Compound, System, Method, Remark, Most negative segregation energy from an interstitial site in bulk RuAl (negative if segregation is favoured) [eV]
interstitial C at the Σ3 (111)[1-10] symmetric tilt grain boundary in CsCl-type RuAl, one solute atom per 0.62 nm², DFT-r2SCAN, not checked against measurements, 0.41